{"formula": "BaGa4O7", "sg": "Pmn21", "xc": "r2SCAN", "onset of strong absorption (10 per μm) [eV]": 4.571, "reflectance at 589 nm [%]": 8.959, "refractive index at 589 nm": 1.854, "extinction coefficient at 589 nm": 0.000, "refractive index at 193 nm": 2.045, "extinction coefficient at 193 nm": 0.454}
{"formula": "TiMnIrGe", "sg": "F-43m", "xc": "HISS", "lowest optical phonon at the zone centre (negative if imaginary) [cm⁻¹]": 209.3}
{"formula": "Cs2LiIrO6", "sg": "Fm-3m", "xc": "SOGGA11-X", "volume [Å³ per atom]": 15.8}
{"formula": "Rb2CoF4", "sg": "I4/mmm", "case": "uniaxial ε_[110] = +2%, ε⊥ = 0", "xc": "PBEsol", "density of states within about 0.2 eV of the Fermi level [states/eV per atom]": 0.786, "spin polarisation near the Fermi level [%]": -100, "largest spin moment on one atom [μB]": 2.673, "energy relative to the unstrained cell [meV/atom]": 1.140, "uniaxial stress, positive in tension [GPa]": 1.455}